Computed values

MgZn2O3 (P3m1, trigonal), Cu_Zn defect (site 3 of 4), dopant: Cu, 8.33% by DFT-PBE (remark: doubtful) → total spin moment per cell 1 Bohr magnetons, largest local magnetic moment (spin contribution) 0.563 Bohr magnetons
HfNbCN (R3m, rhombohedral), B_C defect, biaxial ε∥ = +1.5% on (0001), doping level 1/7 by DFT-PBEsol → DOS near EF (about ±0.4 eV) 0.326 states/eV per atom
ordered Sc0.5Al0.5N (C2/m, monoclinic) by MACE-MPA-0 (machine-learned potential) → average volume per atom 10.0 Å^3/atom
ordered Ge0.5Si0.5O2 (Pmn2_1, orthorhombic), (100) slab, 6.9 Å slab by SevenNet-l3i5 (machine-learned potential) → E_surf 2.11 J/m2
SnGeSi2O8 (P1, triclinic) by rigid-ion Morse (force field) → average volume per atom 18.0 Å^3/atom
MgCd5 (P-62m) by PBE+D3(BJ) (remark: doubtful: it includes the strain energy of another functional's geometry) → enthalpy of mixing ΔH_mix with respect to pure P63/mmc cadmium and P63/mmc magnesium -23.23 meV/atom
ordered Sn0.2Si0.8C (R3m, rhombohedral), Sn_Si⁰ defect (site 3 of 4), 40 atoms/cell by HSE06@PBE → calculated widest DOS gap near the Fermi level EF 1.707 eV, calculated energy gap between occupied and unoccupied states 1.707 eV
ZrSnS4 (P2/m, monoclinic), 2D form, number of layers: 2 by PBE+D3(BJ) (remark: doubtful: the gap is so narrow that the bands may be inverted) → me* 0.36 m0
Al4TeSeS2 (P3m1), Zn substituting for Al (site 3 of 4), 1 in 16 by MACE-MPA-0 (machine-learned potential) (remark: doubtful: it includes the strain energy of another functional's geometry) → energy of substitution 0.55 eV
PtNiAlAs (Pmn2_1, orthorhombic) by PET-OMat-S (machine-learned potential) (remark: without LO-TO splitting) → highest-frequency Γ mode without LO–TO splitting 311 cm-1
ordered Ba0.5Sr0.5F2 (R-3m, rhombohedral) by DFT-PBE → softest optical mode frequency at q = 0 (negative if unstable) 76.40 cm-1, average electronic part of the relative permittivity 2.276, orientationally averaged refractive index in the long-wavelength limit 1.508, optical anisotropy Δn (ne − no) 0.003
KCl, (001) slab, ca. 12 Å thick, outermost potassium exchanged for thallium by GLLB-SC → calculated lowest direct bandgap 5.345 eV